Simulation summary

LDA run on Zr3MoAu2 in P4/mmm (remark: doubtful: it includes the strain energy of another functional's geometry) finished: formation energy per atom = -0.40 eV per atom
SCAN run on Pd2InTlF6 in Fm-3m, no. 225 (remark: doubtful: it includes the strain energy of another functional's geometry) finished: formation energy per atom = -1.56 eV per atom
HSE06 run on InTi2N MAX phase (remark: doubtful: it includes the strain energy of another functional's geometry) finished: formation energy per atom = -1.16 eV per atom
HSE06 run on MoBaAsO6 in P312, no. 149 finished: formation energy per atom = -2.03 eV per atom
MS-PBEl run on AlSrNaF6 in P312, no. 149 finished: formation energy per atom = -3.46 eV per atom
MACE-MPA-0+D3(BJ) (machine-learned potential) run on BaSbO3 in R-3, no. 148 finished: formation energy per atom = -2.28 eV per atom
PET-OMAD-S+D3(BJ) (machine-learned potential) run on ScBi2AsSe4Te2 in Cm finished: formation energy per atom = -0.52 eV per atom
rMS-RPBEl run on Y3SbTe2 in P-3m1 finished: formation energy per atom = -1.34 eV per atom